DFT results

We ran MACE-MPA-0 (machine-learned potential) on Ga substituting for Ge (3-fold site) in Cr3Ge2 (P-6m2) (1 in 12) and found that its substitutional energy is 0.01 eV.
We ran r²SCAN on the (010) surface of In2GaAl2P5 (Cm) (4.0 Å film) and found that its ionization potential is 5.92 eV.
We ran PBEsol on the Li₄NH(110) surface (I4₁/a, tetragonal) (film thickness 5.1 Å) and found that its E_surf is 0.88 J m-2.
We ran HSE06 on the MgZrN₂(112̄0) surface (R3̄m, rhombohedral) (film thickness 9.7 Å) and found that its ionization potential is 4.53 eV.
We ran WC on MnBi (P6₃/mmc, hexagonal) and found that its net magnetization is 1.69 μB per atom. Measurements on it find a saturation moment per atom of 1.98 μB (0 K).
When half-Heusler LiZnP is calculated with BLYP, the bulk modulus K is 55 GPa.
When Th₂O₂SeS (P4mm, tetragonal) is calculated with r²SCAN, the calculated VBM–CBM gap is 1.39 eV.
When Sr2TiSnO6 (Fm-3m) is calculated with HSE03, the calculated VBM–CBM gap is 4.77 eV.